KBeAs (Pnma); r2SCAN, on the structure from HSE06; r2SCAN electronic dielectric constant ε$_∞$ 5.33